Formula & Space group & Method & Remark & Formation energy from the elements [eV atom⁻¹] \\
\hline
FeRu3Co2Ni2 & Fmm2 & HSE06 & doubtful: it includes the strain energy of another functional's geometry & 0.11 \\
ordered Hf$_{0.5}$Ti$_{0.5}$Si$_{0.5}$Ge$_{0.5}$ & P2$_{1}$/m, monoclinic & GGA-PBEsol & - & -0.78 \\
Sr$_{2}$Pd$_{3}$ZnAl$_{2}$Ga$_{2}$ & I2$_{1}$2$_{1}$2$_{1}$, orthorhombic & BEEF-vdW & doubtful: it includes the strain energy of another functional's geometry & -0.59 \\
Sc$_{4}$GeTe$_{4}$ & C2/m, monoclinic & PET-MAD-S 1.6 (machine-learned potential) & - & -1.35 \\
NiPd$_{3}$Au$_{3}$Al & C2/c, monoclinic & PET-OMat-S (machine-learned potential) & - & -0.29 \\
TiNb3Al12 & Im-3m & GGA-PBEsol & - & -0.29 \\
La2Ag2O5 & C2/m & r²SCAN & - & -2.11 \\
Sc$_{3}$As$_{2}$S & P$\bar{3}$m1, trigonal & HSE06 & doubtful: it includes the strain energy of another functional's geometry & -1.77 \\
SrGe$_{2}$ & R$\bar{3}$m, rhombohedral & PBEsol+D3(BJ) & doubtful: it includes the strain energy of another functional's geometry & -0.62 \\
PtSSe & C2/m, monoclinic & BEEF-vdW & doubtful: it includes the strain energy of another functional's geometry & -0.31 \\
BaPbCu2Te4 & Imma & HSE06 & doubtful: it includes the strain energy of another functional's geometry & -0.65 \\
ZrTiC & C2/m, monoclinic & GGA-PBEsol & - & -0.67 \\
YAu$_{4}$Sn & P4/mmm, tetragonal & PET-OMat-S (machine-learned potential) & - & -0.51 \\
ordered ZnAl$_{1.5}$Ga$_{0.5}$Se$_{2}$S$_{2}$ & P222, orthorhombic & GGA-PBEsol & - & -0.84 \\
ordered FeSbSe$_{0.25}$S$_{0.75}$ & P1, triclinic & r²SCAN & - & -0.23 \\
LuCuPbSe$_{3}$ & Cmcm, orthorhombic & r²SCAN & - & -1.15 \\
Li$_{2}$H$_{8}$AsPC$_{2}$O$_{6}$ & P2$_{1}$, monoclinic & SCAN+rVV10 & doubtful: it includes the strain energy of another functional's geometry & -1.22 \\
ordered IrAl$_{0.5}$Ga$_{0.5}$O$_{4}$ & Imm2, orthorhombic & BLYP & doubtful: it includes the strain energy of another functional's geometry & -1.53 \\
Ti3Se5Te & P31m & PET-OMat-S (machine-learned potential) & doubtful: it includes the strain energy of another functional's geometry & -1.04 \\
In4PbGe3Te4 & Pm & vdW-DF3-opt1 & doubtful: it includes the strain energy of another functional's geometry & -0.12 \\
Sr$_{3}$Tl$_{6}$AsP$_{5}$ & Cm, monoclinic & GGA-PBEsol & - & -0.37 \\
BaAs$_{2}$Te$_{2}$Se$_{6}$ & P$\bar{1}$, triclinic & PET-OMat-S (machine-learned potential) & - & -0.38 \\
Hf$_{4}$Zr$_{2}$GaBi$_{2}$ & Amm2, orthorhombic & r²SCAN & - & -0.43 \\
Sr$_{3}$Zn$_{2}$Ga & P$\bar{3}$m1, trigonal & GGA-PBEsol & - & -0.22 \\
Cs$_{2}$Tl$_{3}$I$_{4}$Br & C2/m, monoclinic & optB88-vdW & doubtful: it includes the strain energy of another functional's geometry & -1.44 \\
Mg$_{2}$PtSn & P6$_{3}$/mmc, hexagonal & LDA & doubtful: it includes the strain energy of another functional's geometry & -0.60 \\
Cs$_{3}$IrF$_{6}$ & C2/m, monoclinic & SevenNet-l3i5 (machine-learned potential) & - & -2.31 \\
Ti$_{2}$ZrMoC$_{4}$ & R3m, rhombohedral & BEEF-vdW & doubtful: it includes the strain energy of another functional's geometry & -0.65 \\
AuAlS$_{2}$ & C2/c, monoclinic & r2SCAN+SOC & - & -0.83 \\
Ga$_{4}$SnSb$_{2}$S & Fmm2, orthorhombic & GGA-PBEsol & - & -0.13 \\
InSbSe3 & Cmc21 & r2SCAN+D3(BJ) & - & -0.47 \\
Na$_{2}$LiCoH$_{6}$ & Fm$\bar{3}$m, cubic & r²SCAN & - & -0.35 \\